Task: estimate the DFT-PBEsol result for monoclinic CoNi2Pt6Zn3 (space group C2/m).
Answer: ρ 15.94 g/cc, mean NN distance 2.615 Å, a 7.794 Å, b-axis lattice constant 7.065 Å, cell length c 6.158 Å and β angle of the conventional unit cell 108.6 °